Simulation summary

α-cristobalite SiO2(101) with 4.9 NH2 per nm², reaction N-H* + Sn(NMe2)4 → N-Sn(NMe2)3* + HNMe2 (first ligand exchange), 1.63 nm² cell / rev-vdW-DF2//r2SCAN+rVV10 (remark: r2SCAN+rVV10 missed its lab check on barriers; the surface is metastable, as it has a lower form) / E_a (relative to the adsorbed state) 0.70 eV / relative energy of the transition state (zero = separated reactants) -0.10 eV / E_a,rev (from adsorbed products) 0.43 eV / energetic span of the reaction path, desorption included (largest rise from any state to a later one) 0.70 eV
V_O defect in amorphous InGaZnO4 with a low density of 5.24 g/cm³, Fermi level at the conduction band minimum, against ½O2 / HSE06 (relaxed in HSE06) (remark: a learned potential made the glass; not checked against measurements) / sample-to-sample standard deviation of the sum of the lowest formation energy and the long-range migration barrier, charge state +2 0.27 eV
Si0.5Ge0.5(100)-p(2×2) (clean, asymmetric-dimer model), C atom (in C2H5; bonded to 2 H and C, and to Si of the surface) of reacted AlEt3 (split into C4H10Al (on Ge) and C2H5 (on Si)), coverage 0.82 per nm² / r2SCAN ΔSCF on r2SCAN+rVV10 geometries (remark: not checked against measurements; one random arrangement of the alloy; other products may be lower) / C 1s core-level shift vs. C bonded to 2 H, C and Al in gas-phase Al(C2H5)3 -0.54 eV / initial-state part of the C 1s shift (relative to C bonded to 2 H, C and Al in gaseous AlEt3) 1.34 eV / final-state (screening) part of the C 1s shift (relative to C bonded to 2 H, C and Al in gaseous AlEt3) -1.88 eV
Si-terminated hexagonal MoSi2(10-11) with adsorbed CHC / optB88-vdW//rev-vdW-DF2 (remark: the same calculation in rev-vdW-DF2 missed its lab check) / formation energy referenced to gas-phase CH4 and H2 2.29 eV
a-Si3N4 slab terminated by NH2 (4.3 nm⁻²) and NH (4.3 nm⁻²), methanesulfonic acid adsorbed, 1.16 nm² cell / HSE06-D3(BJ)//r2SCAN+rVV10 (remark: not checked against measurements; one patch of a glass that a learned potential made; the slab has a lower form) / molecular adsorption energy (negative if bound) -1.17 eV
phosphosilicate glass with one P to eight Si (modelled as Si32P4O74), reaction P-O + H2 → P-H + H-O of one molecule with one P-O bond, at one 1.58 Å bond picked for a low transition state, with the attacked P bonded to 4 O, and the leaving O to 1 P and 1 Si at an angle of 143° to the bond / transition-state theory on r2SCAN+rVV10 (remark: not checked against measurements; the glass is a bond-switching model; the highest of 2 saddles; the H passes by way of another atom; a higher saddle may lie on the way; no tunnelling or back reaction) / lg A at 25 °C (prefactor A in s⁻¹, incl. ZPVE contribution) 11.8 / log10 of the first-order rate constant in s⁻¹ at 400 °C for a molecule adjacent to the bond -4.0 / log10(r/s⁻¹) for the per-bond rate r at 400 °C and an equilibrium gas pressure of 1 bar -9.3 / lg A at 400 °C (prefactor A in s⁻¹, incl. ZPVE contribution) 11.5 / log10 of the first-order rate constant in s⁻¹ at 900 °C for a molecule adjacent to the bond 2.4 / log10(r/s⁻¹) for the per-bond rate r at 900 °C and an equilibrium gas pressure of 1 bar -2.6
gas-phase dissociative electron attachment e⁻ + V(OiPr)3 → V(OiPr)2 + OiPr⁻ / r2SCAN-D4//ωB97X-D3(BJ) (remark: not checked against measurements) / thermodynamic energy threshold E_thr at 0 K 1.89 eV
H-covered Si(001)-2×1, reaction SiHCl(g) + H* → SiH2Cl* (insertion in a surface bond) at a surface Si atom, 2.36 nm² cell / transition-state theory on HSE06-D3(BJ)//r2SCAN+rVV10 (remark: not checked against measurements) / log10 of the rate constant in s⁻¹ from the adsorbed state at 400 °C 10.6 / log10 of the rate constant in s⁻¹ from the adsorbed state at 600 °C 11.1 / log10 of the rate constant in s⁻¹ from the adsorbed state at 800 °C 11.4 / log10 of the rate constant in s⁻¹ from the adsorbed state at 1000 °C 11.6
clean Mo(110) surface, surface Mo atom (bonded to 10 Mo, and to 2 C of the adsorbate; level with the adsorbate-free surface's top heavy atom; one of 2 alike) beside reacted C2H4 (split into C2H2 (on Mo) and 2 × H (on Mo)), coverage 0.89 per nm² / r2SCAN ΔSCF on r2SCAN+rVV10 geometries (remark: other products may be lower) / Mo 3d5/2 core-level binding energy relative to E_F (calibrated against one experimental peak) 227.74 eV / E_B(Mo 3d5/2) − E_B(substrate Mo 3d5/2) -0.16 eV / initial-state part of BE(Mo 3d5/2) − BE(substrate Mo 3d5/2) -0.08 eV / screening component of the substrate-referenced molybdenum 3d5/2 binding-energy shift -0.08 eV
nitrided SiO2 film on a 4H-SiC(11-20) substrate, Si atom (bonded to 1 H at 1.48 Å, 1 N at 1.77 Å and 2 C at 1.89 to 1.90 Å; 0.7 Å into the 4H-SiC from the interface) in a stack / HSE06 (remark: one small model of the interface) / ground-state intrinsic atomic orbital charge q_IAO of Si 1.03 e
a shorted capacitor of polar (Pca21) Hf0.5Zr0.5O2 (001) between Ti-ended TiN(111) electrodes, 8 cation planes thick, ordered alloy, rock-salt TiN strained to fit the film, abrupt single-domain model, polarization counted from cubic fluorite, with 1/2 N added for each outermost cation at its top interface, polarized toward the top interface / PBEsol with a finer k-mesh on r2SCAN+rVV10 geometries (remark: not checked against measurements; the reference film became distorted at an interface; includes any change in the interface's reconstruction) / ΔE vs. the stoichiometric interface (ref. N2, 0 K, uncorrected) -3.50 eV per N added
aqueous [AlCl2(H2O)4]⁺, octahedral, singlet / B3LYP-D4/C-PCM with no outer waters (remark: a structure keeps a stray imaginary mode) / O-H bond distance (most positive H) 0.973 Å / ZPE 270.8 kJ mol⁻¹ / CN of Al 6
aluminum nitride, Al-site vacancy, net spin 1 μB at charge -2 and 0 μB at charge -3, in a metastable form at charge -2 / HISS / ΔQ in the one-dimensional configuration coordinate diagram (-2/-3) 1.32 amu^½ Å / peak atomic displacement for the -2/-3 charge-state pair 0.13 Å
iridium (Fm-3m), free-standing 0.77 nm thick (100) film, 4 atomic layers, with 6.7 Cl atoms/nm² adsorbed in an ordered layer on the top face / PBEsol on rescaled r2SCAN geometries (remark: this method missed its lab check on elements' work functions) / average work function of the top and bottom surfaces 5.48 eV
the gas-phase dissociative ionization e⁻ + guan → (CH3)2CHNC(N(CH3)2)NC(CH3)2⁺ + H + 2 e⁻, parent molecule: the neutral radical of the N,N'-diisopropyl-2-dimethylamidoguanidinato ligand / r2SCAN-D4//ωB97X-D3(BJ) (remark: not checked against measurements) / thermodynamic energy threshold E_thr at 0 K 8.13 eV
Na2Si2O5 with an amorphous structure, reaction Si-O + H2O → Si-OH + H-O of one molecule with one Si-O bond, at one 1.56 Å bond picked as typical, with the attacked Si bonded to 4 O, and the leaving O to 1 Si and 3 Na at angles of 112°, 113° and 144° to the bond / r2SCAN+rVV10 (remark: this method missed its lab check on reaction energies; a learned potential made the glass; other bonds change too; the search is unsure in glasses with a metal; the attacked bond doesn't fully break; includes a lasting rearrangement of the glass) / Gibbs free energy of reaction at 25 °C with each gas at 1 bar 0.63 eV / Gibbs free energy of reaction at 400 °C with each gas at 1 bar 1.27 eV / Gibbs free energy of reaction at 900 °C with each gas at 1 bar 2.10 eV